formula  system  method  remark  result
gas-phase reaction CpRh(C4H6) + CH3CH2OH → Rh(CH2CHCHCH2)(CH3CH2O) + C5H6  -  ωB97X-D3(BJ)  -  change in entropy from reactants to products at 298 K and 1 bar 12.6 J/(mol K); ΔZPE of reaction -3.9 kJ mol⁻¹
gas-phase oxidative addition Ru(CH3)Cp(CO) + CH3OH → RuH(CH3O)(CH3)Cp(CO)  -  ωB97X-D3(BJ)  the path may end in a higher isomer of the product  change in entropy from reactants to products at 298 K and 1 bar -180.3 J/(mol K); ΔZPE of reaction 3.3 kJ mol⁻¹
gas-phase protolysis MoCp2Cl2 + HCOOH → Mo(HCOO)CpCl2 + CpH  -  ωB97X-D3(BJ)  -  change in entropy from reactants to products at 298 K and 1 bar 25.5 J/(mol K); ΔZPE of reaction -8.3 kJ mol⁻¹
SiCl(CH3)(OCH3)2 + CH3OH → SiCl(OCH3)3 + CH4 (gas-phase protonolysis)  -  ωB97X-D3(BJ)  -  change in entropy from reactants to products at 298 K and 1 bar -36.5 J/(mol K); ΔZPE of reaction -1.2 kJ mol⁻¹
gas-phase reaction TiCpI3 → TiCpI2 + I  -  PBE0-D3(BJ)  -  ΔS(298 K, 1 bar) for the reaction 143 J/(mol K)
the gas-phase oxidative addition CoCl2 + Si2H6 → Co(SiH3)2Cl2  -  ωB97X-D3(BJ)  a species has a lower, rearranged form; the bond is only partly broken in the product; a species is a high-lying doublet, not what would really form  change in entropy from reactants to products at 298 K and 1 bar -154.0 J/(mol K); ΔZPE of reaction 8.0 kJ mol⁻¹
gas-phase abstraction Al(CH3CH(CH3)O)(CH3)2 + F → Al(CH3CH(CH3)O)(CH2)(CH3) + HF  -  ωB97X-D3(BJ)  -  change in entropy from reactants to products at 298 K and 1 bar 12.0 J/(mol K); ΔZPE of reaction -8.6 kJ mol⁻¹
gas-phase ligand exchange Cu(acac)2 + Si2H6 → CuH(acac) + CH3C(O)CHC(CH3)OSiH2SiH3  acac: acetylacetonate  ωB97X-D3(BJ)  -  change in entropy from reactants to products at 298 K and 1 bar 36.4 J/(mol K); ΔZPE of reaction 1.2 kJ mol⁻¹
gas-phase reaction Hf(CH3O)(MeCp)2(CH3) + cyclo[CH2SiH2CH2SiH2] → Hf(CH2SiH2CH2SiH2OCH3)(MeCp)2(CH3)  second reactant: a molecular model of a carbosilane ring of two Si; surface modeled: a low-k organosilicate  ωB97X-D3(BJ)  -  change in entropy from reactants to products at 298 K and 1 bar -186.6 J/(mol K); ΔZPE of reaction 8.5 kJ mol⁻¹